{"formula": "orthorhombic Ba2Ta2O7", "sg": "Cmcm, no. 63", "xc": "derived from HSE06, and from the Bethe-Salpeter equation (on r2SCAN's bands, from G0W0's gap), with any spin-orbit correction", "photon energy of the first bright exciton, with its try's spin-orbit shift [eV]": 4.78}
{"formula": "ilmenite MgSnO3", "xc": "derived from HSE06, and from the Bethe-Salpeter equation (on r2SCAN's bands, from G0W0's gap), with any spin-orbit correction", "photon energy of the first bright exciton, with its try's spin-orbit shift [eV]": 5.22}
{"formula": "CaO", "sg": "Pm-3m", "xc": "derived from the Bethe-Salpeter equation (on r2SCAN's bands, from G0W0's gap), with any spin-orbit correction", "photon energy of the first bright exciton, with its try's spin-orbit shift [eV]": 5.37}
{"formula": "cubic Rb2LiScCl6", "sg": "Fm-3m, no. 225", "xc": "derived from HSE06, and from the Bethe-Salpeter equation (on r2SCAN's bands, from G0W0's gap), with any spin-orbit correction", "photon energy of the first bright exciton, with its try's spin-orbit shift [eV]": 5.88}